Calculated properties

Within HSE06 on r²SCAN+rVV10 geometries, (Sr, Ti) co-doped layered hexagonal GaN with 25% Sr and 25% Ti on the cation sites, layers held flat (cell and ions relaxed to zero stress, single Ga24Sr12Ti12N48 SQS cell) (remark: not checked against measurements) is found to have an energy difference from the wurtzite phase, E − E_wurtzite of 281.0 meV per formula unit.

Within r2SCAN, nitrogen substituting for oxygen (N_O) in θ-Al2O3 (C2/m, #12) (O sublattice position coordinated by 3 Al atoms, mean separation 1.83 Å, total spin magnetization 1 μB (charge state +2), 0 μB (charge state +1), metastable state of the +1 defect) (remark: from an extrapolated curve; such values missed their lab check) is found to have a reorganization energy in charge state +2, from the optimized geometry of charge state +1 of 1.94 eV and a S (q = +2, from the q = +1 geometry) of 36.

Within PBEsol, Y-substituted Pbca HfO2 (antipolar orthorhombic), Y/(all cations) = 6.25%, compensating O vacancy site fraction = 1.56% (-3% biaxial strain relative to the polar phase's (111) plane, lowest-energy orientation for this phase, one Hf30Y2O63 SQS cell) (remark: not checked against measurements) is found to have a ΔE relative to the polar Pca2_1 film of -11.8 meV per formula unit.

Within r²SCAN+rVV10, a single W adatom on monolayer 1T-PtS2 (remark: the adatom is metastable, as it's lower once it enters or rearranges the surface; the program warned about an electronic state) is found to have a nearest S neighbor distance at the minimum-energy binding site of 2.29 Å, an adatom height at the lowest-energy site, relative to the outermost atom of the clean surface of 0.23 Å, a q_Bader at the most stable adsorption site of 1.51 e and an abs(ms) of the adatom from Hirshfeld partitioning, lowest-energy adsorption site of 1.21 Bohr magnetons.

The reaction Nb-O + H2S → Nb-SH + H-O of one molecule with one Nb-O bond in amorphous Nb2O5 (at one 3.39 Å bond picked for a low transition state, with the attacked Nb bonded to 5 O, and the leaving O to 2 Nb at angles of 113° and 134° to the bond) was studied in PBE0-D3(BJ) on r²SCAN+rVV10 geometries (remark: not checked against measurements; a learned potential made the glass; other bonds change too; the search is unsure in glasses with a metal; counted from a lower form of the glass), where its initial-state energy (molecule next to the bond) referenced to the free gas and the bare glass equals -0.26 eV.

Within r²SCAN+rVV10, a gain peak (mostly the rock of CH3 bonded to C; the lower in wavenumber of 2 such) in the infrared difference spectrum (after less before, reacting groups only, field normal to the surface, 20 cm-1 line width) of the step O-SiMe3* + [AlMe2(OiPr)]2 → O-Al2Me3(OiPr)2* + SiMe4 (earlier: SiMe3(NMe2) binds at O-H and loses NMe2 as HNMe2) on hydroxylated α-cristobalite SiO2(101) (single silanols, 4.9 OH/nm²) (1.6 nm² supercell) (remark: not checked against measurements; the product may have lower forms) is found to have an IR band strength gained per cell, quoted for a single line with the same peak height of 170 km/mol.

Within LAK on r²SCAN geometries, an O atom (bonded to 1 In, 1 Ga and 1 Zn; 2.97 Å from the defect) at an O vacancy with one H 2.8 Å away (charge -1; as H on metal; the missing O was bonded to 2 Ga and 2 Zn; the metals nearest to the vacant site are Ga at 1.5 Å, Ga at 1.6 Å, Zn at 2.5 Å, Zn at 2.8 Å and Ga at 3.6 Å) in amorphous InGaZnO4 of low density (5.24 g/cm³) (remark: such values missed their lab check; a learned potential made the glass; metals trap two of the electrons, and in HSE06 such forms are almost never as stable as charge +1) is found to have a C_Q(¹⁷O) of 4.12 MHz.

Within r²SCAN+rVV10, ferroelectric t-BaTiO3(001) (P4mm) between (001)-oriented platinum plates with no voltage across them (thickness 17 cation planes, BaO termination, fcc Pt electrodes matched to the film, ideal abrupt single-domain, top-interface outermost cation layer fully replaced by Ca, P away from the top interface, planes counted from the top interface (the one P points away from)) (remark: not checked against measurements) is found to have a local cation–anion polar displacement normal to the interface at cation plane 13 of 0.14 Å, a local cation–anion polar displacement normal to the interface at cation plane 14 of 0.15 Å, a local cation–anion polar displacement normal to the interface at cation plane 15 of 0.15 Å, a local cation–anion polar displacement normal to the interface at cation plane 16 of 0.14 Å and a local cation–anion polar displacement normal to the interface at cation plane 17 of 0.17 Å.

A surface Ni atom (bonded to 4 Si, and to N of the adsorbate; 0.4 Å above the adsorbate-free surface's top heavy atom) beside intact adsorbed HfCp(NMe2)3 on pristine NiSi(010) in the Pnma setting with b as the smallest lattice parameter (θ = 0.44 nm⁻²) was studied in r²SCAN ΔSCF on r²SCAN+rVV10 geometries (remark: its lab check passed, but had no case like this; the thin slab distorts; the surface is metastable, as it has a lower form), where its ΔBE(Ni 2p3/2) vs. the substrate peak equals -0.68 eV, its Ni 2p3/2 CLS in the initial-state approximation, relative to the substrate peak equals -0.59 eV and its ΔBE_final(Ni 2p3/2) vs. substrate peak equals -0.09 eV.

gaseous CoI3 (name: cobalt triiodide) was studied in binary-encounter-Bethe (BEB) theory on G0W0 levels//ωB97X-D3(BJ) (remark: not checked against measurements), where its total EI cross section (10 eV) equals 0.154 Å², its total EI cross section (12 eV) equals 2.17 Å², its total EI cross section (15 eV) equals 5.83 Å², its total EI cross section (20 eV) equals 10.4 Å², its total EI cross section (30 eV) equals 15.9 Å² and its total EI cross section (50 eV) equals 19.1 Å².

Within HSE06, a tantalum–silicon defect pair (Ta_Hf–Si_Hf) in ferroelectric orthorhombic HfO2 (charge -2, spin 1/2, about C1 symmetry, nucleus: O with 3 Hf at 2.09 to 2.25 Å and 1 Ta at 2.21 Å, 2.21 Å from the atom with the most spin) (remark: the electron may be partly the host's own) is found to have a ¹⁷O A-tensor eigenvalue of smallest magnitude of 3.52 MHz, a ¹⁷O principal hyperfine coupling constant (middle by magnitude) of 5.57 MHz, a ¹⁷O principal hyperfine coupling constant (largest in magnitude) of -7.46 MHz and an A_iso^core(¹⁷O) of 1.65 MHz.

Within transition-state theory on r²SCAN+rVV10, a single iron atom on the (100) face of copper (remark: this method missed its lab check on barriers; the prefactor is assumed, and may be tenfold off) is found to have an atomic exchange rate per path, adatom with surface atom, at 25 °C of 0.050 s⁻¹, an atomic exchange rate per path, adatom with surface atom, at 100 °C of 32 s⁻¹, an atomic exchange rate per path, adatom with surface atom, at 250 °C of 50000 s⁻¹ and an atomic exchange rate per path, adatom with surface atom, at 400 °C of 3e+06 s⁻¹.

the formation of [Mo(C6H4O2)(OH)2(H2O)2] from [Mo(OH)4(H2O)2] and C6H6O2 in aqueous solution with release of 2 H2O (ligand, in any protonation state: catecholate) was studied in PBE0-D3(BJ)/SMD//B3LYP-D4 with 12 explicit outer waters (remark: not checked against measurements, and ωB97M-V/SMD's mean absolute error on binding constants is 2.5 log units), where its log Keq at 25 °C equals 9.3.

Within r²SCAN on r²SCAN+rVV10 geometries, a surface W atom (bonded to 10 W, and to 2 C and Mo of the adsorbate; 0.1 Å above the adsorbate-free surface's top heavy atom) beside intact adsorbed Mo(C6H6)2 on bare W(110) (coverage 0.88 per nm²) (remark: partly dissociated, with a bond stretched by over 18%) is found to have a Q_Bader of W (ground state) of 0.37 e and a final-state partial charge on W from Bader analysis, including the charge of the core hole of -0.23 e.

Within HSE06 on r²SCAN geometries, a Ga atom (bonded to 5 O at 1.86 to 2.06 Å) (the lower in coupling of 2 such) in In-Ga-O in the amorphous phase (In:Ga at. ratio 1:2) (defect-free, melt-quenched sample 8) (remark: such values missed their lab check; a learned potential made the glass) is found to have a ⁷¹Ga quadrupolar coupling constant C_Q of -15.2 MHz.

the gas-phase protolysis MoCp2Cl2 + CH3OH → Mo(CH3O)CpCl2 + CpH was studied in PBE0-D3(BJ)//ωB97X-D3(BJ) (remark: the same calculation in ωB97M-V missed its lab check on activation energies; spin-contaminated), where its ΔH‡ (298 K, singlet path, vs. separated reactants) equals 112.7 kJ mol⁻¹.